First-principles data

[HISS] regular Si-Si bond near the SiO2/Si(001) interface, 0.2 Å into the amorphous SiO2 from interface 2 (remark: one site in one model; shallow levels aren't counted): stable charge across the gap of Si = 0.00 e
[r²SCAN] Si4O5N2 layer on Si(001), Si dangling bond (backed by three Si, a model of the Pb1 centre) with added O near the interface, 1.1 Å into the Si from interface 2 (remark: one site in one model; shallow levels aren't counted; a lower structure may be missing; the passivant also bonds to other atoms): stable charge across the gap of Si = -1 e
[HSE06] Si dangling bond (backed by two Si and one O) with added H near the interface of HfO2/SiO2 on Si(001) (model 2), 0.6 Å into the Si from interface 1, the upper (001) face of Si against SiO2 (remark: one site in one model; shallow levels aren't counted; a lower structure may be missing): stable charge across the gap of Si = 0.00 e
[TASK] V_O defect in the interface region of HfO2 on Si(001), 4.2 Å into the amorphous HfO2 from interface 2, the lower (001) face of Si against HfO2, at a site bonded to 3 Hf (remark: one site in one model; shallow levels aren't counted; the defect moves or rebonds away from this site; a lower structure may be missing): stable charge across the gap of Si = 2 e
[HISS] sulfur–nitrogen-vacancy complex in the vicinity of the Si(001)–Si3N4 interface, 0.1 Å into the Si from interface 1 (remark: one site in one model; shallow levels aren't counted): stable charge across the gap of Si = 1 e
[HISS] Si dangling bond (backed by two N and one O) with added H near the interface of Si2N2O on Si(001), 3.5 Å into the amorphous Si2N2O from interface 1 (remark: one site in one model; shallow levels aren't counted; a lower structure may be missing): stable charge across the gap of Si = 0.00 e